- IrNbO9W (space group P3), neutral native Nb interstitial, 36-atom cell, from the pure elements: HSE (remark: doubtful: it includes the strain energy of another functional's geometry) E_f -10.7 eV
- ordered Hg0.2Zn0.8S0.4Te0.6 (space group Cm), (010) slab, 8.3 Å film: PET-OMat-S (machine-learned potential) specific surface energy 0.2 J/m2
- Au2Si2Y (space group I4/mmm): GGA-PBEsol density of states N(E) averaged over approximately EF ± 0.4 eV 0.249 states/eV per atom
- Ge2Pd6Sb (space group P-62m), (10-10) slab, 6.2 Å film: HSE density of states N(E) averaged over approximately EF ± 0.2 eV 0.240 states/eV per atom
- KNa2NiO2 (space group I4/mmm): GGA-PBEsol calculated band gap 0.0 eV
- Nb6PbSn (space group Pm-3): PET-OMat-S (machine-learned potential) transverse elastic wave velocity in the polycrystal 1.296 km/s, Debye temperature from elastic constants 164.1 K
- AgBa2Zn7 (space group P-4m2), Zn-site Al (site 3 of 5), 1 in 28: r²SCAN unit-cell edge length a 4.539 Å, lattice constant c 10.81 Å, average of the 4 shortest interatomic distances from the doping site 2.629 Å, relative change in volume per atom 0.138 %
- Ba2MgO6Sb (space group Fm-3m), Sb-site Si, 1 in 4: SCAN+rVV10 (remark: doubtful: the average over energy may be far from the value at the Fermi level itself, and can even change the other way) density of states N(E) averaged over approximately EF ± 0.4 eV 0.605 states/eV per atom